Relaxed structures from a DFT study of Cu on Al's site at the Al core of the 30° Shockley partial in AlSb (F-43m)

They can include metastable forms and reference structures, such as a clean host or a free molecule. Learned potentials proposed many of the starting structures, and made any amorphous part.

The defect in the dipole's cell (Al287CuSb288, charge -1, net moment 1 μB), relaxed in r2SCAN:
576
Lattice="23.3494 -21.4254 1.0394 22.1577 21.4254 -0.9375 0 0 17.4789" pbc="T T T"
Sb 13.612 10.266 -0.41
Al 31.295 11.134 -0.325
Al 16.154 11.154 -0.27
Sb 16.179 13.831 -0.257
Sb 18.73 6.689 -0.215
Sb 26.31 6.666 -0.178
Al 28.826 7.55 -0.235
Al 21.261 7.567 -0.178
Sb 21.23 10.24 -0.194
Sb 28.79 10.223 -0.24
Al 23.755 11.124 -0.186
Al 18.718 14.707 -0.159
Al 26.273 14.688 -0.178
Al 18.801 4.017 -0.142
Al 26.387 3.992 -0.118
Sb 23.756 13.799 -0.147
Sb 18.794 17.38 -0.061
Sb 26.301 17.364 -0.094
Al 24.001 0.431 0.038
Al 16.573 0.461 0.046
Al 21.326 18.278 -0.037
Sb 14.119 -0.486 0.136
Al 29.27 -3.126 0.245
Al 14.142 -3.169 0.301
Sb 34.548 -3.837 0.368
Al 11.685 -6.871 0.504
Al 34.44 -6.521 0.486
Sb 11.713 -4.239 0.511
Sb 9.136 -7.635 0.645
Al 6.644 -3.15 0.775
Cu 37.016 -3.081 0.883
Sb 6.699 -0.456 0.935
Al 4.25 0.487 1.049
Sb 44.9 -0.465 1.174
Al 42.394 0.434 1.243
Sb 4.611 3.145 1.324
Al 7.178 4.02 1.395
Sb 37.189 -0.546 1.484
Sb 7.242 6.7 1.493
Al 37.58 4.064 1.634
Sb 37.619 6.73 1.666
Al 9.794 7.568 1.696
Al 12.349 11.222 1.742
Sb 12.441 3.079 1.825
Sb 35.079 3.231 1.82
Al 32.588 7.611 1.811
Sb 32.568 10.273 1.835
Al 14.968 4.015 1.949
Sb 14.911 6.692 1.862
Sb 30.095 6.673 1.942
Sb 17.429 10.257 1.926
Sb 10.439 -0.669 1.999
Al 30.163 3.995 2.007
Sb 22.527 6.671 2.014
Al 17.448 7.581 1.955
Al 25.049 7.555 2.007
Sb 25.014 10.228 1.995
Al 19.964 11.136 1.989
Al 27.532 11.112 1.954
Sb 19.979 13.811 2.027
Sb 27.522 13.784 1.989
Al 22.505 14.7 2.049
Sb 32.747 -0.455 2.128
Sb 20.076 3.116 2.066
Sb 27.654 3.102 2.07
Al 22.6 3.998 2.08
Sb 22.563 17.376 2.144
Al 25.084 18.281 2.119
Sb 25.303 -0.461 2.217
Al 20.238 0.448 2.242
Al 27.817 0.428 2.178
Sb 17.73 -0.449 2.291
Al 12.822 0.452 2.253
Sb 20.401 -18.307 2.408
Al 22.916 -17.394 2.366
Sb 22.991 -14.718 2.447
Al 22.989 -6.69 2.447
Sb 22.926 -4.017 2.373
Al 17.877 -3.122 2.404
Al 25.45 -3.132 2.377
Al 17.969 -13.813 2.514
Al 25.518 -13.824 2.454
Sb 17.975 -11.141 2.538
Sb 25.546 -11.146 2.482
Al 20.491 -10.252 2.487
Al 28.079 -10.256 2.525
Sb 20.469 -7.578 2.467
Sb 28.075 -7.58 2.494
Sb 15.377 -4.033 2.501
Sb 30.572 -4.004 2.468
Al 33.12 -3.093 2.459
Al 15.42 -6.709 2.553
Al 30.61 -6.678 2.563
Al 10.401 -3.284 2.622
Al 35.081 0.683 2.639
Sb 33.174 -11.159 2.679
Al 12.936 -10.295 2.68
Sb 12.921 -7.63 2.714
Sb 35.72 -7.505 2.699
Al 7.874 -6.758 2.844
Al 38.259 -6.59 2.921
Sb 7.887 -4.093 2.908
Sb 38.328 -3.888 2.967
Al 8.164 0.461 3.004
Al 40.89 -3.132 3.178
Sb 3.083 -0.46 3.242
Al 0.588 0.457 3.307
Sb 41.156 -0.461 3.421
Al 38.649 0.413 3.521
Sb 8.503 3.088 3.563
Sb 38.808 3.112 3.776
Al 11.079 3.923 3.941
Sb 11.077 6.628 3.91
Al 36.367 7.601 3.87
Al 33.873 4.162 4.01
Sb 33.83 6.805 4
Al 13.61 7.576 4.019
Sb 13.61 10.273 3.953
Al 31.31 11.134 4.04
Al 28.835 7.562 4.131
Sb 28.798 10.236 4.128
Al 16.145 11.178 4.086
Sb 16.159 13.871 4.093
Sb 16.255 3.117 4.175
Sb 31.425 3.1 4.181
Al 18.791 4.006 4.231
Al 26.39 3.993 4.248
Sb 18.724 6.681 4.153
Sb 26.32 6.668 4.188
Al 21.256 7.563 4.192
Sb 21.232 10.238 4.174
Al 23.757 11.126 4.184
Sb 23.768 13.803 4.221
Al 18.71 14.713 4.21
Al 26.289 14.696 4.191
Al 31.524 0.402 4.329
Sb 23.876 3.106 4.273
Sb 18.784 17.386 4.324
Sb 26.344 17.377 4.273
Al 21.314 18.283 4.345
Sb 21.536 -0.455 4.414
Sb 29.019 -0.464 4.411
Al 24.042 0.436 4.393
Al 16.407 0.453 4.443
Sb 24.166 -18.289 4.545
Al 21.66 -3.126 4.55
Al 19.15 -17.401 4.611
Al 26.701 -17.383 4.556
Sb 26.782 -14.707 4.642
Al 21.732 -13.823 4.64
Sb 24.259 -7.58 4.641
Sb 19.149 -4.02 4.585
Sb 26.731 -4.023 4.584
Al 29.262 -3.127 4.617
Sb 13.878 -0.468 4.563
Sb 19.216 -14.72 4.683
Al 29.322 -13.817 4.707
Sb 21.75 -11.145 4.669
Sb 29.363 -11.135 4.724
Al 16.719 -10.26 4.735
Al 24.275 -10.255 4.663
Sb 16.696 -7.589 4.722
Al 19.208 -6.693 4.654
Al 26.789 -6.696 4.664
Sb 34.498 -3.885 4.746
Al 14.098 -3.139 4.675
Sb 14.213 -11.166 4.833
Al 31.905 -10.236 4.838
Sb 31.925 -7.544 4.775
Al 11.627 -6.699 4.881
Al 34.464 -6.586 4.862
Sb 11.592 -4 4.894
Sb 9.131 -7.622 5.014
Al 6.71 -3.156 5.14
Al 37.096 -3.081 5.21
Sb 6.978 -0.472 5.245
Al 35.114 0.714 5.251
Al 4.447 0.456 5.38
Sb 44.828 -0.46 5.572
Sb 37.434 -0.461 5.745
Al 42.329 0.453 5.651
Sb 4.64 3.129 5.683
Al 7.195 4.008 5.745
Sb 7.251 6.691 5.851
Al 37.606 4.08 5.977
Sb 37.628 6.743 6.039
Sb 35.116 3.234 6.147
Al 9.797 7.56 6.059
Al 12.347 11.192 6.118
Sb 12.4 3.053 6.217
Sb 14.897 6.675 6.233
Al 32.583 7.619 6.212
Sb 32.566 10.28 6.218
Al 14.945 3.991 6.326
Al 30.151 4.002 6.345
Sb 30.089 6.679 6.311
Al 17.436 7.575 6.317
Sb 17.421 10.257 6.281
Al 27.532 11.107 6.324
Sb 20.082 3.115 6.431
Sb 27.645 3.104 6.441
Al 22.605 3.998 6.447
Sb 22.53 6.671 6.381
Al 25.052 7.553 6.372
Sb 25.014 10.226 6.363
Al 19.96 11.13 6.354
Sb 19.98 13.806 6.387
Sb 27.518 13.778 6.364
Al 22.508 14.698 6.412
Sb 32.955 -0.394 6.479
Sb 22.573 17.374 6.505
Al 25.094 18.286 6.476
Sb 17.759 -0.455 6.592
Sb 25.27 -0.464 6.61
Al 20.26 0.447 6.573
Al 27.773 0.43 6.581
Al 22.91 -17.389 6.742
Sb 22.924 -4.017 6.75
Al 25.447 -3.134 6.75
Sb 20.389 -18.293 6.786
Sb 22.988 -14.712 6.819
Al 25.515 -13.813 6.826
Sb 20.468 -7.575 6.843
Al 22.988 -6.69 6.821
Sb 15.378 -4.039 6.841
Sb 30.597 -3.986 6.833
Al 17.878 -3.127 6.757
Al 12.665 0.433 6.805
Al 17.978 -13.806 6.882
Sb 17.978 -11.134 6.914
Sb 25.549 -11.136 6.852
Al 20.494 -10.249 6.86
Al 28.084 -10.248 6.898
Sb 28.086 -7.569 6.863
Al 15.425 -6.714 6.908
Al 30.625 -6.667 6.936
Al 33.138 -3.047 6.865
Sb 33.17 -11.17 7.048
Al 12.935 -10.298 7.017
Sb 12.924 -7.635 7.009
Sb 35.713 -7.539 7.094
Al 7.87 -6.769 7.223
Al 10.375 -3.28 7.197
Al 38.262 -6.678 7.338
Sb 7.866 -4.108 7.315
Sb 38.305 -4 7.452
Sb 3.13 -0.454 7.536
Al 40.867 -3.132 7.555
Al 0.629 0.458 7.626
Al 8.003 0.488 7.561
Sb 10.371 -0.662 7.813
Sb 41.062 -0.455 7.833
Al 38.552 0.471 7.989
Sb 8.463 3.116 7.955
Sb 38.787 3.147 8.157
Al 36.363 7.611 8.241
Al 11.055 3.934 8.323
Sb 11.066 6.632 8.285
Sb 13.611 10.258 8.328
Al 33.87 4.05 8.361
Sb 33.853 6.724 8.364
Al 13.605 7.566 8.392
Al 31.296 11.133 8.414
Sb 16.276 3.118 8.54
Sb 31.391 3.129 8.54
Sb 18.729 6.689 8.515
Al 28.827 7.55 8.505
Sb 21.23 10.238 8.542
Sb 28.791 10.223 8.5
Al 16.155 11.14 8.464
Sb 16.182 13.82 8.483
Al 31.61 0.464 8.624
Sb 23.87 3.104 8.646
Al 18.801 4.017 8.593
Al 26.386 3.993 8.621
Sb 26.31 6.666 8.561
Al 21.26 7.565 8.558
Al 23.755 11.122 8.552
Sb 23.757 13.798 8.59
Al 18.723 14.7 8.577
Al 26.274 14.687 8.56
Sb 26.303 17.363 8.647
Sb 29.098 -0.453 8.746
Sb 18.79 17.376 8.681
Al 21.327 18.28 8.707
Sb 21.486 -0.453 8.796
Al 24 0.432 8.777
Al 16.573 0.461 8.784
Sb 24.177 -18.29 8.907
Al 26.711 -17.387 8.913
Al 21.643 -3.124 8.919
Sb 14.118 -0.487 8.875
Al 19.145 -17.396 8.991
Sb 26.786 -14.711 9.003
Al 21.73 -13.823 9.013
Sb 21.754 -11.145 9.04
Al 24.278 -10.253 9.035
Sb 24.266 -7.577 9.01
Al 19.194 -6.69 9.026
Al 26.796 -6.69 9.033
Sb 19.13 -4.015 8.956
Sb 26.744 -4.015 8.95
Al 14.142 -3.17 9.04
Al 29.278 -3.121 8.984
Sb 19.213 -14.717 9.057
Al 29.327 -13.831 9.071
Sb 29.362 -11.146 9.092
Al 16.707 -10.258 9.107
Sb 16.679 -7.584 9.096
Sb 34.466 -3.905 9.147
Sb 14.191 -11.143 9.206
Al 31.902 -10.248 9.21
Sb 31.915 -7.555 9.152
Al 11.686 -6.872 9.244
Al 34.451 -6.607 9.251
Sb 11.713 -4.24 9.25
Sb 9.137 -7.635 9.385
Al 6.646 -3.151 9.515
Al 37.03 -3.071 9.651
Sb 6.699 -0.457 9.676
Al 4.249 0.485 9.791
Sb 44.9 -0.464 9.914
Al 42.396 0.44 9.988
Sb 37.203 -0.414 10.134
Sb 4.609 3.143 10.065
Al 7.176 4.015 10.136
Sb 7.238 6.694 10.234
Al 37.579 4.067 10.378
Sb 37.619 6.732 10.409
Al 9.79 7.556 10.437
Al 12.346 11.181 10.492
Sb 12.44 3.077 10.564
Sb 35.072 3.245 10.561
Sb 14.91 6.687 10.601
Al 32.588 7.612 10.553
Sb 32.568 10.274 10.577
Sb 10.439 -0.67 10.739
Al 14.968 4.011 10.688
Al 30.16 3.997 10.748
Sb 30.094 6.675 10.682
Al 17.45 7.57 10.689
Al 25.048 7.555 10.746
Sb 17.432 10.243 10.659
Sb 25.013 10.228 10.734
Al 19.965 11.13 10.725
Al 27.531 11.111 10.693
Sb 27.522 13.783 10.728
Sb 20.074 3.117 10.803
Sb 27.652 3.104 10.809
Al 22.599 3.999 10.819
Sb 22.525 6.672 10.753
Sb 19.982 13.805 10.763
Al 22.508 14.697 10.786
Sb 32.744 -0.458 10.866
Al 27.812 0.431 10.92
Sb 22.561 17.373 10.885
Al 25.083 18.28 10.859
Sb 25.299 -0.461 10.956
Sb 17.729 -0.448 11.03
Al 20.237 0.449 10.981
Al 12.822 0.451 10.992
Al 22.917 -17.395 11.108
Sb 22.924 -4.016 11.11
Al 17.876 -3.122 11.143
Al 25.447 -3.132 11.112
Sb 20.399 -18.303 11.151
Sb 22.99 -14.718 11.187
Al 25.517 -13.825 11.194
Sb 25.546 -11.147 11.222
Al 20.491 -10.252 11.227
Sb 20.468 -7.578 11.206
Sb 28.073 -7.581 11.234
Al 22.989 -6.69 11.186
Sb 15.376 -4.033 11.24
Sb 30.567 -4.01 11.213
Al 17.97 -13.813 11.256
Sb 17.975 -11.14 11.279
Al 28.079 -10.259 11.267
Al 15.42 -6.709 11.293
Al 30.608 -6.686 11.314
Al 33.102 -3.084 11.276
Sb 33.166 -11.175 11.423
Al 12.937 -10.296 11.424
Al 10.402 -3.285 11.362
Al 35.061 0.705 11.381
Sb 12.922 -7.631 11.455
Sb 35.716 -7.551 11.47
Al 7.874 -6.76 11.584
Sb 7.889 -4.094 11.648
Al 38.27 -6.7 11.704
Al 8.164 0.459 11.745
Sb 38.317 -4.025 11.822
Al 40.881 -3.157 11.92
Sb 3.079 -0.462 11.983
Al 0.582 0.453 12.052
Sb 41.151 -0.486 12.154
Al 38.648 0.374 12.287
Sb 8.502 3.085 12.303
Sb 38.799 3.082 12.513
Al 36.369 7.593 12.618
Al 11.078 3.917 12.681
Sb 11.075 6.62 12.653
Sb 33.829 6.806 12.745
Sb 13.611 10.254 12.704
Al 33.869 4.164 12.756
Al 13.609 7.562 12.763
Al 16.155 11.133 12.833
Al 31.309 11.134 12.781
Sb 16.255 3.117 12.915
Sb 31.423 3.099 12.92
Sb 18.723 6.68 12.894
Sb 26.319 6.669 12.928
Al 21.255 7.562 12.931
Al 28.834 7.563 12.871
Sb 21.23 10.237 12.914
Sb 28.797 10.236 12.868
Al 23.756 11.125 12.923
Sb 16.182 13.805 12.853
Al 18.714 14.697 12.949
Al 26.288 14.695 12.93
Sb 23.874 3.107 13.012
Al 18.791 4.005 12.971
Al 26.388 3.994 12.989
Sb 23.768 13.802 12.96
Sb 26.344 17.376 13.012
Sb 29.016 -0.465 13.148
Al 24.04 0.436 13.134
Al 31.521 0.4 13.077
Sb 18.769 17.369 13.068
Al 21.3 18.274 13.083
Sb 21.534 -0.454 13.154
Al 16.407 0.453 13.183
Sb 24.162 -18.294 13.288
Al 26.697 -17.387 13.298
Sb 19.148 -4.02 13.324
Sb 26.72 -4.026 13.319
Al 21.659 -3.126 13.288
Sb 13.879 -0.468 13.303
Al 19.14 -17.414 13.355
Sb 19.21 -14.73 13.424
Sb 26.778 -14.711 13.383
Al 21.726 -13.83 13.381
Al 29.318 -13.822 13.448
Sb 21.747 -11.151 13.409
Al 24.271 -10.259 13.403
Sb 24.254 -7.583 13.38
Al 19.207 -6.694 13.393
Al 26.784 -6.699 13.405
Al 14.099 -3.139 13.415
Al 29.248 -3.129 13.36
Sb 29.358 -11.14 13.465
Al 16.718 -10.262 13.476
Sb 16.696 -7.59 13.462
Sb 31.917 -7.554 13.523
Sb 34.479 -3.905 13.527
Sb 14.215 -11.173 13.577
Al 31.9 -10.245 13.583
Al 11.626 -6.699 13.621
Al 34.456 -6.606 13.626
Sb 11.592 -4 13.635
Sb 9.13 -7.622 13.754
Al 6.71 -3.157 13.879
Sb 6.977 -0.473 13.985
Al 35.118 0.685 14
Al 37.079 -3.149 14.058
Al 4.446 0.454 14.12
Sb 44.813 -0.467 14.312
Al 42.305 0.43 14.405
Sb 4.639 3.127 14.423
Sb 37.428 -0.51 14.499
Al 7.194 4.007 14.485
Sb 7.249 6.688 14.591
Al 37.606 4.045 14.728
Sb 37.629 6.715 14.782
Al 9.795 7.558 14.8
Sb 35.111 3.213 14.884
Al 12.343 11.197 14.86
Sb 12.4 3.052 14.957
Sb 14.898 6.671 14.978
Al 32.581 7.619 14.955
Sb 17.425 10.244 15.036
Sb 32.566 10.28 14.959
Al 14.945 3.988 15.068
Al 30.151 4.001 15.086
Sb 22.529 6.671 15.122
Sb 30.088 6.679 15.051
Al 17.439 7.567 15.065
Al 25.051 7.553 15.113
Sb 25.012 10.226 15.104
Al 19.961 11.129 15.096
Al 27.53 11.107 15.064
Sb 19.981 13.803 15.133
Sb 27.516 13.778 15.104
Sb 32.948 -0.419 15.212
Sb 20.082 3.116 15.172
Sb 27.645 3.103 15.18
Al 22.604 3.999 15.188
Al 22.508 14.696 15.152
Sb 22.572 17.372 15.24
Al 25.092 18.285 15.212
Sb 17.76 -0.455 15.332
Sb 25.27 -0.465 15.349
Al 20.26 0.447 15.314
Al 27.774 0.428 15.323
Sb 20.376 -18.312 15.528
Al 22.898 -17.398 15.483
Sb 22.921 -4.019 15.488
Al 17.879 -3.127 15.497
Al 25.443 -3.135 15.489
Al 12.665 0.433 15.546
Sb 22.981 -14.72 15.559
Al 17.974 -13.816 15.624
Al 25.508 -13.819 15.566
Sb 25.543 -11.142 15.592
Al 20.491 -10.254 15.6
Al 28.078 -10.252 15.639
Sb 20.465 -7.58 15.583
Sb 28.076 -7.575 15.603
Al 15.425 -6.714 15.647
Al 22.985 -6.693 15.561
Sb 15.379 -4.039 15.581
Sb 30.572 -3.991 15.566
Sb 17.975 -11.143 15.654
Sb 12.924 -7.635 15.749
Al 30.612 -6.669 15.681
Al 33.116 -3.077 15.661
Sb 33.169 -11.174 15.791
Al 12.935 -10.299 15.757
Sb 35.718 -7.54 15.845
Al 10.374 -3.279 15.937
Al 7.868 -6.769 15.963
Al 38.275 -6.672 16.057
Sb 7.865 -4.108 16.055
Sb 38.255 -4.035 16.306
Al 40.808 -3.182 16.299
Sb 3.126 -0.454 16.274
Al 8.003 0.489 16.3
Al 0.624 0.454 16.363
Sb 10.371 -0.661 16.552
Sb 41.048 -0.495 16.583
Sb 8.464 3.118 16.694
Al 38.524 0.379 16.793
Sb 38.772 3.085 16.911
Sb 11.067 6.635 17.025
Al 36.363 7.605 16.978
Al 11.056 3.936 17.063
Al 33.873 4.04 17.101
Sb 33.854 6.716 17.102
Al 13.605 7.573 17.133
Sb 16.276 3.118 17.282
Sb 31.392 3.126 17.277
Al 31.62 0.461 17.363
Sb 23.871 3.104 17.386
Sb 21.488 -0.453 17.536
Sb 29.103 -0.455 17.484
Sb 24.175 -18.294 17.645
Al 19.124 -17.421 17.734
Al 26.709 -17.388 17.652
Sb 26.785 -14.712 17.742
Sb 24.262 -7.581 17.75
Sb 19.131 -4.016 17.696
Sb 26.736 -4.017 17.69
Al 21.645 -3.125 17.66
Sb 19.204 -14.735 17.797
Al 21.721 -13.833 17.753
Al 29.326 -13.829 17.81
Sb 21.749 -11.153 17.779
Sb 29.362 -11.145 17.831
Al 16.706 -10.26 17.845
Al 24.273 -10.258 17.775
Sb 16.679 -7.586 17.835
Al 19.194 -6.691 17.765
Al 26.791 -6.693 17.773
Sb 14.191 -11.147 17.942
Al 31.901 -10.236 17.947
Sb 31.922 -7.546 17.885
